Q: What does DFT (r2SCAN) give for WC (space group P-6m2) (WC-type, (10-11)[-12-10] shear, other stress components relaxed)?
A: The strain normal to the plane (at 19.7% shear strain) is 2.4 %, the strain normal to the plane (at 21% shear strain) is 2.7 %, the strain normal to the plane (at 22.8% shear strain) is 3.3 % and the strain normal to the plane (at 24.5% shear strain) is 3.9 %.

Task: estimate the DFT (r2SCAN) result for BN (space group P6_3mc) (wurtzite phase, under pure shear stress on the (0001) plane in the [2-1-10] direction).
Answer: strain normal to the plane (at 21% shear strain) 1.1 %, strain normal to the plane (at 24.5% shear strain) 1.5 %, strain normal to the plane (at 28% shear strain) 2.4 % and strain normal to the plane (at 28.4% shear strain) 2.7 %

Task: estimate the DFT (r2SCAN) result for Ge3N4 (space group P6_3/m) (β-Si3N4 structure, (01-10)[0001] shear, other stress components relaxed).
Answer: strain normal to the plane (at 21% shear strain) -0.8 % and strain normal to the plane (at 22.8% shear strain) -1.1 %